rutile tin dioxide [P4₂/mnm, No. 136], In-Sb pair (In_Sn–Sb_Sn), in its lowest form at each charge | HSEsol (remark: the supercell may bias an open shell's anisotropy; not checked against measurements) | lowest principal value of the elastic dipole tensor for q = +1, EF = E_VBM (positive = expansive) -2.3 eV | middle of the three eigenvalues of the elastic dipole P, charge state q = +1, Fermi level pinned at the VBM, P > 0 for expansion 3.9 eV | P1 in the +1 charge state for EF = Ev (elastic dipole principal values ordered P1 ≥ P2 ≥ P3, positive for dilatation of the crystal) 7.4 eV
α-alumina, Hf-Hf pair (Hf_Al–Hf_Al), in its lowest form at each charge | HSE06 hybrid DFT (remark: the spin is unsure; the supercell may bias an open shell's anisotropy; not checked against measurements) | minimum principal component of the elastic dipole tensor for q = 0 (positive = expansive) 29.3 eV | intermediate eigenvalue of the elastic dipole tensor in charge state 0 (positive for lattice expansion) 35.8 eV | maximum eigenvalue of the elastic dipole tensor Pij for q = 0 (positive = expansive) 47.0 eV